Task: estimate the DFT (r2SCAN) result for monoclinic Ba₂O₈Sn₃ (C2/m, no. 12) (-1.5% biaxial strain in the (001) plane).
Answer: strain energy 3.095 meV atom⁻¹ and mean in-plane normal stress in the tension-positive convention -2.062 GPa

Q: What does DFT (r2SCAN) give for MgZrN2 (I41/amd) (-2% biaxial strain in the (001) plane)?
A: The strain energy is 13.74 meV atom⁻¹ and the mean in-plane normal stress in the tension-positive convention is -9.784 GPa.

Task: estimate the DFT-LDA result for Mg2Si2PSbAs2 (C2) (+3% biaxial strain in the (001) plane, other dimensions held).
Answer: strain energy 18.22 meV atom⁻¹ and mean in-plane normal stress in the tension-positive convention 3.834 GPa

Task: estimate the DFT (r2SCAN) result for tetragonal CGa₄O₄ (I-4, no. 82) (+1.5% uniaxial strain along [110], other dimensions held).
Answer: strain energy 1.785 meV atom⁻¹ and tension-positive uniaxial stress 2.951 GPa

Q: What does DFT (r2SCAN) give for rhombohedral Au₃Cs₃P₂ (R-3m, no. 166) (+2.25% uniaxial strain along [11-20], other dimensions held)?
A: The strain energy is 1.375 meV atom⁻¹ and the tension-positive uniaxial stress is 0.582 GPa.

Q: What does BEEF-vdW give for monoclinic Ga₃InP₃Sb (Pm, no. 6) (+6.75% shear strain between [010] and [100])?
A: The strain energy is 12.34 meV atom⁻¹ and the shear component of the stress tensor is 2.373 GPa.

Task: estimate the MACE-MPA-0 (machine-learned potential) result for tetragonal Ba₅In (P4/mmm, no. 123) (-1.2% biaxial strain in the (100) plane).
Answer: strain energy 1.148 meV atom⁻¹ and mean in-plane normal stress in the tension-positive convention -0.280 GPa

Q: What does CHGNet 0.3.0 (machine-learned potential) give for tetragonal PtS (P4₂/mmc, no. 131) (-1.5% uniaxial strain along [100])?
A: The strain energy is 0.220 meV atom⁻¹ and the tension-positive uniaxial stress is -0.120 GPa.

Task: estimate the DFT (PBEsol) result for trigonal BaILuO₆ (P312, no. 149) (+3% biaxial strain in the (0001) plane).
Answer: strain energy 18.84 meV atom⁻¹ and mean in-plane normal stress in the tension-positive convention 6.085 GPa

Task: estimate the DFT (PBEsol) result for trigonal Ba₃O₉SrTa₂ (P-3m1, no. 164) (+2.4% biaxial strain in the (10-10) plane, other dimensions held).
Answer: strain energy 11.47 meV atom⁻¹ and mean in-plane normal stress in the tension-positive convention 4.641 GPa

Q: What does DFT (PBEsol) give for alpha-O₂Te (-3% biaxial strain in the (110) plane, other dimensions held)?
A: The strain energy is 13.89 meV atom⁻¹ and the mean in-plane normal stress in the tension-positive convention is -5.751 GPa.

Q: What does SevenNet-0 (machine-learned potential) give for GaAl5SbAs5 (P3m1) (-4.5% biaxial strain in the (0001) plane, other dimensions held)?
A: The strain energy is 49.39 meV atom⁻¹ and the mean in-plane normal stress in the tension-positive convention is -7.773 GPa.

Q: What does DFT (r2SCAN) give for tetragonal AgCuGeHgSe₄ (I-4, no. 82) (-1% biaxial strain in the (100) plane)?
A: The strain energy is 0.805 meV atom⁻¹ and the mean in-plane normal stress in the tension-positive convention is -0.534 GPa.

Task: estimate the Stillinger-Weber (force field) result for rhombohedral HgSe₂Te₂Zn₃ (R3m, no. 160) (+1% uniaxial strain along [1-100]).
Answer: strain energy 0.559 meV atom⁻¹ and tension-positive uniaxial stress 0.666 GPa

Task: estimate the DFT (r2SCAN) result for orthorhombic PbSSeSn (Pmm2, no. 25) (+3% biaxial strain in the (100) plane, other dimensions held).
Answer: strain energy 13.49 meV atom⁻¹ and mean in-plane normal stress in the tension-positive convention 2.330 GPa

Q: What does MACE-MPA-0+D3(BJ) (machine-learned potential) give for trigonal CsIO₆Ti (P312, no. 149) (-2% biaxial strain in the (0001) plane)?
A: The strain energy is 8.319 meV atom⁻¹ and the mean in-plane normal stress in the tension-positive convention is -3.865 GPa.

Q: What does rVV10 give for HgCN2 (P21/c) (-2.4% uniaxial strain along [001])?
A: The strain energy is 0.706 meV atom⁻¹ and the tension-positive uniaxial stress is -0.615 GPa.

Q: What does CHGNet 0.3.0+D3(BJ) (machine-learned potential) give for tetragonal AlGaN₂ (I-42d, no. 122) (+2.4% biaxial strain in the (100) plane)?
A: The strain energy is 5.667 meV atom⁻¹ and the mean in-plane normal stress in the tension-positive convention is 3.365 GPa.

Task: estimate the rev-vdW-DF2 result for tetragonal C₂CuNa (P4/mmm, no. 123) (-1% uniaxial strain along [100]).
Answer: strain energy 0.288 meV atom⁻¹ and tension-positive uniaxial stress -0.417 GPa

Q: What does r2SCAN+SOC give for IrPtSn4 (P4/mmm) (-0.8% biaxial strain in the (001) plane)?
A: The strain energy is 1.133 meV atom⁻¹ and the mean in-plane normal stress in the tension-positive convention is -1.253 GPa.

Q: What does BLYP+D3(BJ)-ATM give for BeZn3Te4 (P-43m) (+1.5% biaxial strain in the (001) plane)?
A: The strain energy is 2.549 meV atom⁻¹ and the mean in-plane normal stress in the tension-positive convention is 1.012 GPa.

Q: What does DFT (PBEsol) give for monoclinic GeI₂Sr₄Te (P2/m, no. 10) (-1.5% uniaxial strain along [100])?
A: The strain energy is 0.977 meV atom⁻¹ and the tension-positive uniaxial stress is -0.564 GPa.

Q: What does DFT (PBEsol) give for tetragonal Hg₄SSeTe₂ (I-42m, no. 121) (+1.2% uniaxial strain along [110])?
A: The strain energy is 0.556 meV atom⁻¹ and the tension-positive uniaxial stress is 0.492 GPa.

Task: estimate the Hartree-Fock result for tetragonal La₂Mn₂O₃Te₂ (I4/mmm, no. 139) (-2.4% biaxial strain in the (100) plane).
Answer: strain energy 10.52 meV atom⁻¹ and mean in-plane normal stress in the tension-positive convention -3.217 GPa